| crystal | theory | remark | 0 K thermochemical limit for the reaction [eV] |
|---|---|---|---|
| gas-phase dissociative electron attachment e⁻ + CrO2H(NMe2) → CrO2(NMe2)⁻ + H | PBE0-D3(BJ)//ωB97X-D3(BJ) | not checked against measurements; the double hybrid and the other functionals disagree | 0.15 |